DFT results

IPZn2(11-20) (space group R3m), 6.0 Å film / PBEsol / electron affinity (EA) 3.63 eV
ordered Hf0.5Ti0.5O2 (space group I-4m2), Hf_Ti^{×}, under -1.6% of biaxial strain in the (001) plane, 30-atom cell, from the pure elements / PET-MAD-S 1.6+D3(BJ) (machine-learned potential) / formation energy -1.18 eV
AsPSiZn (space group R3m), V_Zn^{×}, 28-atom cell, from the pure elements / revPBE+D3(BJ) (remark: doubtful: it includes the strain energy of another functional's geometry) / formation energy 2.08 eV
CMoW (space group P3m1), W_i^{×}, 27-atom cell / PBE / density of states N(E) averaged over approximately E_F ± 0.4 eV 0.487 states/eV per atom
CuI (space group P3m1), sheet, 2 layers / PET-OMAD-S+D3(BJ) (machine-learned potential) / energy of cleavage 0.56 J m⁻²
ordered Sc0.75In0.25N (space group I4/mmm), V_N^{×} (next to 1 In and 5 Sc), 40-atom cell / WC / calculated widest gap in the density of states around E_F 0.419 eV / calculated E_LUMO − E_HOMO 0.000 eV
Na3PS4 (space group I-43m), (001) surface, 17.3 Å film / PET-OMat-S+D3(BJ) (machine-learned potential) / E_surf 0.49 J m⁻²
ordered Sc0.25Al0.75N(11-20) (space group P3m1), 8.0 Å film / SevenNet-0+D3(BJ) (machine-learned potential) / E_surf 2.04 J m⁻²
PdNiSn2 (space group Pmn21), (100) surface, 3.9 Å film / PBE / work function Φ 4.39 eV
AsGa3Sb2 (space group P3m1), Sb_i^{×}, 24-atom cell / PW91 / density of states N(E) averaged over approximately E_F ± 0.4 eV 0.143 states/eV per atom
C3Hf2Ti(10-10) (space group P-3m1), 5.5 Å film / r2SCAN / work function Φ 3.77 eV
AlGaIn2O6 (space group R3) / SevenNet-l3i5 (machine-learned potential) / C44 68.17 GPa / maximum zone-centre vibrational frequency of the computational cell 635.6 cm^-1 / GaAl3O6–GaIn3O6 mixing energy (R3 endmembers as reference) 30.14 meV atom⁻¹ / Poisson's ratio ν_H in the Hill approximation 0.293 / polycrystalline P-wave velocity 6.465 km/s / transverse sound velocity v_t of the polycrystalline aggregate 3.497 km/s
TaNbTc2, (110) film, about 9 Å thick, with Zr for the outermost Ta / rev-vdW-DF2 / work function Φ 4.63 eV
cadmium telluride (CdTe) (space group P3m1), V_Cd^{×}, 36-atom cell / PBEsol (remark: doubtful) / total magnetization of the cell 0.392 μ_B / max. atomic spin moment m_s 0.031 μ_B
Hf3SSe5 (space group Cm), two-dimensional crystal, 1 layer / PBE+D3(BJ) / IP 5.55 eV
gold (Au) (space group Im-3m), (111) facet, 13.1 Å film / PBEsol / density of states N(E) averaged over approximately E_F ± 0.2 eV 0.267 states/eV per atom
F6NiZr (space group Fm-3m), Al_Ni, 1 in 4 / PBE / unit-cell parameter a 7.960 Å / average of the 6 shortest interatomic distances from the doping site 1.849 Å / ΔV_atom/V_atom -4.285 %
CoMnPrSi2 (space group I-4m2) / PET-OMat-S (machine-learned potential) / V/N 16.1 Å3/atom
Ge3N8Si2Sn (space group Pm) / PBE / unit-cell parameter a 8.066 Å / b 3.106 Å / lattice parameter c 8.153 Å
InN4Sc2Y(100) (space group I-4m2), 11.6 Å film / HSEsol / calculated minimum direct energy gap 1.927 eV
AlInLi2S4 (space group I-4), In_Al^{×}, 32-atom cell / PBEsol / average nearest-neighbor outward relaxation at the defect site 0.189 Å / largest displacement of a host atom 0.190 Å
CCr2NNb2 (space group P21/m) / r2SCAN / unit-cell parameter a 6.107 Å / b 3.046 Å / lattice parameter c 7.298 Å
HfN3Ti2(001) (space group Immm), 4.6 Å film / RPBE / density of states N(E) averaged over approximately E_F ± 0.2 eV 0.534 states/eV per atom
alpha-germanium telluride(11-20), 8.3 Å film / PET-OMAD-S (machine-learned potential) / E_surf 0.32 J m⁻²